Calculated properties

compound, case, method, remark, ¹⁷O quadrupole coupling constant (C_Q) [MHz], electric field gradient asymmetry parameter
amorphous InGaZnO4 generated with a cooling rate of 270 K/ps, "O atom (bonded to 2 In and 2 Zn; 2.84 Å from the defect) at an O vacancy holding two H (charge +2; as one H on metal and a hydroxyl; the missing O was bonded to 1 In, 1 Ga and 2 Zn; nearest metals Ga at 1.8 Å, In at 2.1 Å, Zn at 2.4 Å, Zn at 2.5 Å and In at 3.5 Å)", r2SCAN meta-GGA, such values missed their lab check; a learned potential made the glass, 1.55, 0.55